DFT results

SevenNet-l3i5+D3(BJ) (machine-learned potential) gives Na3LiTe2 (P-4m2) a Hill shear modulus of 8.88 GPa, a modulus of elasticity (Hill average) of 22.95 GPa, a second-order elastic constant C11 of 30.38 GPa, a second-order elastic constant C12 of 13.03 GPa, a second-order elastic constant C13 of 12.31 GPa and a second-order elastic constant C33 of 30.17 GPa.

TM predicts that ZnInF6 (zinc indium fluoride) (R-3) (+3.6% shear, axes [0001] and [1-100]) has a DOS within ~0.2 eV of E_F of 0.918 states/eV per atom.